First-principles data

Compound; Space group; Case; Method; Remark; Result
Al3 P3 S3 Tl2; Pm, no. 6; -; PET-OMAD-S+D3(BJ) (machine-learned potential); -; energy of formation -0.41 eV per atom
Ag5AuIn2 intermetallic; I4/mmm, no. 139; -; DFT-HSE06; -; density of states within about 0.2 eV of the Fermi level 0.256 states/eV per atom
ordered Sc0.8Ga0.2N; R-3m, no. 166; -; PET-MAD-S 1.6 (machine-learned potential); -; "elastic constant C44 121.4 GPa; Poisson's ratio (Hill average) 0.234; longitudinal speed of sound in a polycrystal 8.997 km/s; transverse speed of sound in a polycrystal 5.302 km/s; elastic Debye temperature 789.7 K"
gold chromium selenide AuCrSe2; R3m, no. 160; -; PET-OMat-S (machine-learned potential); -; lowest optical phonon at the zone centre (negative if imaginary) -34.81 cm⁻¹
C2 Ge1 Hf4 Zn1; P-6m2, no. 187; -; optB86b-vdW; doubtful: the average over energy may be far from the value at the Fermi level itself, and can even change the other way; density of states within about 0.2 eV of the Fermi level 0.458 states/eV per atom
Pt2Co5NiGe4; Fmm2; -; DFT-PBEsol; -; "lattice constant a 7.140 Å; lattice constant b 7.147 Å; lattice constant c 11.97 Å; density 11.24 g/cm³; mean distance to the nearest neighbour 2.349 Å"
Ge2 La2 Te1; R-3m, no. 166; -; DFT-PBEsol; without LO-TO splitting; top optical phonon 179 cm⁻¹
ordered In0.5Ga0.5S; Pmn21, no. 31; -; DFT-PBEsol; without LO-TO splitting; top optical phonon 353 cm⁻¹
Br1 Cl2 I1; P-1, no. 2; at 2 GPa; MACE-MPA-0+D3(BJ) (machine-learned potential); without LO-TO splitting; top optical phonon 314 cm⁻¹
Ag2 Ga2 Ge1 O6; C2/m, no. 12; at 9 GPa; OFR2; -; volume 11.5 Å³ per atom
gold indium boride Au2In2B; Immm, no. 71; -; PET-MAD-S 1.6 (machine-learned potential); without LO-TO splitting; top optical phonon 524 cm⁻¹
silicon phosphide; C2/m, no. 12; under uniaxial strain of +1.5% in the [010] direction; rVV10; -; "energy relative to the unstrained cell 2.115 meV/atom; uniaxial stress, positive in tension 2.079 GPa"